DFT results

The reaction N-H* + Ru(PhEt)(Et-chd) → N-Ru(Et-chd)(PhEt·H)* (Ru(PhEt)(Et-chd) = (1-ethyl-1,4-cyclohexadiene)(ethylbenzene)ruthenium) on amorphous Si3N4 with 4.3 F and 4.3 NH per nm² (1.16 nm² cell, gas at 10 Pa) was studied in transition-state theory on ωB97M-V//r2SCAN+rVV10 (remark: r2SCAN+rVV10 missed its lab check on sticking probabilities; a higher saddle may lie on the way; a lower path may exist; crowded by its periodic images; its edge-sharing tetrahedra may be unusually reactive; one patch of a glass that a learned potential made; the product can fall back, so it assumes a further step that takes 1 s; the slab has a lower form; with estimated vibrations), where its log10(net TOF / s⁻¹) at 150 °C, without competing reactions equals -20.9, its log10(net TOF / s⁻¹) at 250 °C, without competing reactions equals -17.1, its log10(net TOF / s⁻¹) at 350 °C, without competing reactions equals -15.6 and its log10(net TOF / s⁻¹) at 450 °C, without competing reactions equals -15.6. The reaction MoCl5 → MoCl5* (between the inhibitors) at a full inhibitor layer of butanethiol (bound by BuSH → C4H9S* + ½ H2; 5.9 per nm²), less one molecule per cell, on clean copper (100) surface (supercell area 1.01 nm², p_gas = 10 Pa) was studied in transition-state theory on rev-vdW-DF2//r2SCAN+rVV10 (remark: not checked against measurements; from a constrained structure, not a true saddle; the adsorbed precursor is ionized, so this holds only at about one per cell; the inhibitors move aside, over an unknown barrier; the reference layer relaxed to a lower form; the top may be a constrained point on the way into the layer; with estimated vibrations), where its Arrhenius activation energy of the reaction from the adsorbed state at 400 °C equals 0.61 eV, its log10 of the surface reaction rate constant relative to the adsorbed state, k in s⁻¹, T = 400 °C equals 7.6 and its log10(forward TOF / s⁻¹) at 400 °C, without the back reaction equals 4.1. HfCl4 adsorbed on a full inhibitor layer of CF3C2H4SH (bound by CF3C2H4SH → C3H4SF3* + ½ H2; 6.1 per nm²) on bare W(110) (1.48 nm² cell, gas at 10 Pa) was studied in transition-state theory on r2SCAN+rVV10 (remark: not checked against measurements; with estimated vibrations), where its log10 of the equilibrium fractional coverage by the intact molecule at 250 °C, ignoring reactions equals -10.0. Within transition-state theory on r2SCAN+rVV10, the reaction Ru(acac)2(CO)2 → Ru(acac)2(CO)* + CO* (Ru(acac)2(CO)2 = bis(acetylacetonato)dicarbonylruthenium) at a full inhibitor layer of acetic acid (bound by AcOH → C2H3O2* + ½ H2; 7.6 per nm²) on bare Ru(0001) (1.57 nm² cell, gas at 10 Pa) (remark: not checked against measurements; from a constrained structure, not a true saddle; its electronic state is in doubt; the inhibitors move aside, over an unknown barrier; with estimated vibrations) is found to have a log10 of the pre-exponential factor for the reaction from the adsorbed state in s⁻¹ at 250 °C of 11.4 and a log10 of the surface reaction rate constant relative to the adsorbed state, k in s⁻¹, T = 250 °C of -46.3. The reaction Ru(dmbd)(CO)3 → Ru(dmbd)(CO)2* + CO (Ru(dmbd)(CO)3 = tricarbonyl(2,3-dimethylbutadiene)ruthenium) on 4H-SiC(0001) with 1 ML of OH (one atop each surface Si) (supercell area 0.98 nm², p_gas = 10 Pa) was studied in transition-state theory on ωB97M-V//r2SCAN+rVV10 (remark: r2SCAN+rVV10 missed its lab check on sticking probabilities; from a constrained structure, not a true saddle; on the hexagonally stacked one of this polytype's two terraces; with estimated vibrations), where its log10(net TOF / s⁻¹) at 150 °C, without competing reactions equals -19.8, its log10(net TOF / s⁻¹) at 250 °C, without competing reactions equals -16.6, its log10(net TOF / s⁻¹) at 350 °C, without competing reactions equals -14.4 and its log10(net TOF / s⁻¹) at 450 °C, without competing reactions equals -12.8. The reaction MoOCl4 → MoCl4* + O* on H-covered Si0.5Ge0.5(100)-(2×1) in which both atoms of every dimer carry one H each (simulation cell cross-section 1.22 nm²) was studied in HSE06-D3(BJ)//r2SCAN+rVV10 (remark: r2SCAN+rVV10 missed its lab check on barriers; a higher saddle may lie on the way; an electron probably moves on adsorption; its electronic state is in doubt; one random arrangement of the alloy; other bonds change too), where its activation barrier from the adsorbed state equals 0.82 eV. Within HSE06-D3(BJ)//r2SCAN+rVV10, tetrakis(dimethylamido)hafnium adsorbed on a full inhibitor layer of benzoic acid (bound by PhCOOH + OH* → C7H5O2* + H2O; 5.0 per nm²), less one molecule per cell, on amorphous HfO2 with 6.7 OH per nm² (1.19 nm² cell) (remark: not checked against measurements; one patch of a glass that a learned potential made) is found to have an adsorption energy for molecular (undissociated) adsorption, negative if favourable of -0.80 eV. Within transition-state theory on optB88-vdW//r2SCAN+rVV10, the reaction Ru(tmm)(CO)3 → Ru(tmm)(CO)2* + CO (Ru(tmm)(CO)3 = tricarbonyl(trimethylenemethane)ruthenium) at a full inhibitor layer of (dimethylamino)trimethylsilane (bound by SiMe3(NMe2) + H* → SiC3H9* + C2H7N; 2.7 per nm²) on amorphous MoO3 with 4.1 OH/nm² (model of the native oxide on Mo) (supercell area 1.46 nm², p_gas = 10 Pa) (remark: not checked against measurements; one patch of a glass that a learned potential made; with estimated vibrations) is found to have a log10(net TOF / s⁻¹) at 250 °C, without competing reactions of -12.6 and a log10(net TOF / s⁻¹) at 350 °C, without competing reactions of -10.5. Mo(CO)6 adsorbed on a full inhibitor layer of hexafluoroacetylacetone (enol) (bound by Hhfac → C5HO2F6* + ½ H2; 2.8 per nm²), less one molecule per cell, on TiN(100) (clean surface) (supercell area 1.78 nm², p_gas = 10 Pa) was studied in transition-state theory on optB88-vdW//r2SCAN+rVV10 (remark: not checked against measurements; its electronic state is in doubt; with estimated vibrations), where its log10 of the equilibrium fractional coverage by the intact molecule at 250 °C, ignoring reactions equals -8.6. Within HSE06-D3(BJ)//r2SCAN+rVV10, the reaction MoO2Br* + H2 → (MoO2Br·H2)* (with its H-H bond parted) on amorphous WO3 with 4.1 OH/nm² (native-oxide model for W) after O-H* + MoO2Br2 → O-MoO2Br* + HBr (simulation cell cross-section 1.46 nm²) (remark: not checked against measurements; a spin crossing wasn't calculated; one patch of a glass that a learned potential made; the path was followed in a higher electronic state) is found to have an activation barrier from the adsorbed state of 1.84 eV and an energy of the transition state with respect to the separated reactants of 1.69 eV. H2 adsorbed on Cu2O(100) with 5.6 bridging OH per nm² (a model of copper's native oxide), carrying the product of O-H* + Mo(NMe2)4 → O-Mo(NMe2)3* + HNMe2 (1.43 nm² cell, gas at 10 Pa) was studied in transition-state theory on r2SCAN+rVV10 (remark: not checked against measurements), where its log10 of the equilibrium fractional coverage by the intact molecule at 250 °C, ignoring reactions equals -8.4. Within transition-state theory on optB88-vdW//r2SCAN+rVV10, the reaction C6H15OSi* + H2 → C6H16OSi + H* at a full inhibitor layer of butyl(dimethylamino)dimethylsilane (bound by SiMe2(nBu)(NMe2) + H* → SiC6H15* + C2H7N; 2.7 per nm²) on a-Al2O3 (7.2 OH/nm²) (supercell area 1.11 nm², p_gas = 10 Pa) (remark: r2SCAN+rVV10 missed its lab check on layers' densities and losses; one patch of a glass that a learned potential made; the slab has a lower form) is found to have a log10(net TOF / s⁻¹) at 150 °C, without competing reactions of -21.3, a log10(net TOF / s⁻¹) at 250 °C, without competing reactions of -16.1, a log10(net TOF / s⁻¹) at 350 °C, without competing reactions of -13.0 and a log10(net TOF / s⁻¹) at 450 °C, without competing reactions of -10.9. The reaction O-H* + Ru(EtCp)2 → O-Ru(EtCp)* + EtCpH (Ru(EtCp)2 = bis(ethylcyclopentadienyl)ruthenium) at a full inhibitor layer of 2,2,6,6-tetramethyl-3,5-heptanedione (enol) (bound by Hthd + OH* → C11H19O2* + H2O; 1.4 per nm²) on a-SiO2 (4.1 OH/nm²) (supercell area 1.45 nm², p_gas = 10 Pa) was studied in transition-state theory on r2SCAN+rVV10 (remark: not checked against measurements; one patch of a glass that a learned potential made; the reference layer relaxed to a lower form; the slab has a lower form; with estimated vibrations), where its log10 of the frequency factor for desorption of the gaseous product in s⁻¹ at 250 °C equals 20.5. The initial uptake of tetraisopropoxohafnium with no inhibitor on pristine Cu(111) compared to a-TiO2 with a surface OH density of 4.1 per nm² (under 10 Pa of precursor) was studied in transition-state theory on optB88-vdW//r2SCAN+rVV10 (no better than guessing on published processes) (remark: r2SCAN+rVV10 missed its lab check on sticking probabilities; first steps on ideal surfaces, not a film's selectivity; one patch of a glass that a learned potential made; this approach missed its lab check on selectivity; uptake on Cu(111) may be too high; uptake on TiO2 may be too high), where its log10(R_Cu(111)/R_TiO2) for uptake at 250 °C equals -0.1 and its log10(R_Cu(111)/R_TiO2) for uptake at 350 °C equals -0.8. The reaction HfCp(NMe2)3 → C11H22HfN3* + H* (by C-H scission; HfCp(NMe2)3 = (cyclopentadienyl)tris(dimethylamido)hafnium) on TiC(100) (clean surface) (simulation cell cross-section 1.21 nm²) was studied in RPBE//r2SCAN+rVV10 (remark: r2SCAN+rVV10 missed its lab check on barriers), where its activation barrier from the adsorbed state equals 0.83 eV and its energy of the transition state with respect to the separated reactants equals 2.60 eV. Within transition-state theory on optB88-vdW//r2SCAN+rVV10, the reaction Si-H* + HfCp(NMe2)3 → Si-Hf(C5H5)(NMe2)2* + HNMe2 (HfCp(NMe2)3 = (cyclopentadienyl)tris(dimethylamido)hafnium) on H–Si(110) (every top-layer Si singly H-terminated) (supercell area 1.25 nm², p_gas = 10 Pa) (remark: r2SCAN+rVV10 missed its lab check on sticking probabilities; a higher saddle may lie on the way) is found to have a log10(net TOF / s⁻¹) at 150 °C, without competing reactions of -2.4, a log10(net TOF / s⁻¹) at 250 °C, without competing reactions of -2.5, a log10(net TOF / s⁻¹) at 350 °C, without competing reactions of -2.5 and a log10(net TOF / s⁻¹) at 450 °C, without competing reactions of -2.5. Within optB88-vdW//r2SCAN+rVV10, the reaction Mo(cht)(CO)3 → Mo(cht)(CO)2* + CO* (Mo(cht)(CO)3 = tricarbonyl(cycloheptatriene)molybdenum) at a full inhibitor layer of acetic acid (bound by AcOH → C2H3O* + O* + ½ H2; 3.9 per nm²) on clean molybdenum (110) surface (simulation cell cross-section 1.54 nm²) (remark: not checked against measurements; a spectator ligand has slipped on or left its metal; from a constrained structure, not a true saddle; the top may be a constrained point on the way into the layer) is found to have an energy of the transition state with respect to the separated reactants of 0.39 eV, an activation barrier from the adsorbed state of 1.32 eV and a shift of the transition-state energy by the inhibitor, inhibited less uninhibited surface, each at its best site of 5.03 eV. Within HSE06-D3(BJ)//r2SCAN+rVV10, the reaction Mo(C6H6)(C6H6·H)* + H2 → MoH(C6H6)* + C6H6·H2 on Mo(C6H6)2-dosed a-Ta2O5, 4.7 OH/nm², i.e. O-H* + Mo(C6H6)2 → O-Mo(C6H6)(C6H6·H)* (simulation cell cross-section 1.27 nm²) (remark: not checked against measurements; one patch of a glass that a learned potential made; the slab has a lower form) is found to have a reaction energy to the adsorbed products, relative to the separated reactants of -0.58 eV, a ΔE_rxn (separated reactants → separated products) of 1.57 eV, a ΔE_r for non-interacting reactants going to non-interacting products, with the surface annealed of 1.21 eV and an E_des of the gaseous product of 2.15 eV. The reaction Ru(tmm)(CO)3 → Ru(tmm)(CO)2* + CO* (with further changes of bonds; Ru(tmm)(CO)3 = tricarbonyl(trimethylenemethane)ruthenium) on bare CoSi2(111), ending in a Si-Co-Si trilayer (1.10 nm² cell, gas at 10 Pa) was studied in transition-state theory on r2SCAN+rVV10 (remark: this method missed its lab check on sticking probabilities; a higher saddle may lie on the way; a lower path may exist; a lower, reacted state exists; includes a rearrangement of the surface; other bonds change too; the adsorbed molecule has a nearly broken bond; the product can fall back, so it assumes a further step that takes 1 s), where its log10(net TOF / s⁻¹) at 150 °C, without competing reactions equals -0.6, its log10(net TOF / s⁻¹) at 250 °C, without competing reactions equals 0.3, its log10(net TOF / s⁻¹) at 350 °C, without competing reactions equals 0.4 and its log10(net TOF / s⁻¹) at 450 °C, without competing reactions equals 0.4. The reaction Hf(MeCp)2Me(OMe) → Hf(MeCp)2Me* + OMe* (Hf(MeCp)2Me(OMe) = methoxo(methyl)bis(methylcyclopentadienyl)hafnium) on bare C54-TiSi2(001) (1.57 nm² cell) was studied in RPBE//r2SCAN+rVV10 (remark: r2SCAN+rVV10 missed its lab check on barriers; the saddle may be that of another motion; the slab has a lower form), where its energy of the transition state with respect to the separated reactants equals 1.12 eV and its largest local barrier along the path, from an on-path minimum equals 0.63 eV.